BaWFeP2 (I-4m2) / vdW-DF2 / density of states within about 0.2 eV of the Fermi energy: 0.579 states/eV per atom / spin polarisation near the Fermi level: -18.07 % / maximum site-projected spin moment: 1.978 μB
RuLiO3 (Pnma, No. 62), (001) surface plane, film 5.0 angstroms in thickness / PBEsol+DMFT / largest long-lived d-shell local moment in the paramagnetic state: 0.768 μB / maximum short-time (τ = 0) d-shell moment: 1.794 μB / m*/m_band: 1.814
AuNa2RbO2 (Pnnm, No. 58), (010) surface plane, film 10.1 angstroms in thickness / PBEsol / theoretical VBM–CBM gap: 1.42 eV
palladium diselenide (Pbca, No. 61), Ru atom occupying a Pd lattice site (Ru_Pd), substituted fraction x = 1/8 / TM / theoretical highest occupied to lowest unoccupied eigenvalue gap: 0.000 eV
Fe4La3CaO12 (Pm, No. 6) / PBEsol / density of states within about 0.4 eV of the Fermi energy: 0.484 states/eV per atom / spin polarisation near the Fermi level: -60.87 % / maximum site-projected spin moment: 2.548 μB
LaTi2Rh2 (I4/mmm) / r2SCAN+D3(BJ)-ATM+SOC / theoretical VBM–CBM gap: 0.00 eV
Sc2AlIn3Te8 (C2/m) / BLYP / density of states within about 0.4 eV of the Fermi energy: 0.400 states/eV per atom
PdAu4In (C2/m), neutral Pd vacancy, 36-atom cell, from the pure elements / HSE06 (remark: doubtful: it includes the strain energy of another functional's geometry) / E_form: 1.12 eV
AgMg3Sr4, (110) thin film, slab thickness of about 11 Å, surface indexed in the ordered cell / r²SCAN / density of states within about 0.2 eV of the Fermi energy: 0.922 states/eV per atom
Ba2As (Fm-3m, No. 225), (110) surface plane, film 16.4 angstroms in thickness / WC / density of states within about 0.2 eV of the Fermi energy: 0.912 states/eV per atom
SnGe2Si5 (Pmm2, No. 25), neutral missing Ge atom (V_Ge) (site 1 of 2), simulation box of 32 atoms / r²SCAN / average outward displacement of the defect's nearest neighbors: -0.637 Å / largest atomic shift in the host crystal: 2.423 Å
Mo3WP6As2 (Cm, No. 8), Se atom occupying a P lattice site (Se_P) (site 2 of 6), substituted fraction x = 1/18 / BEEF-vdW / density of states within about 0.4 eV of the Fermi energy: 0.208 states/eV per atom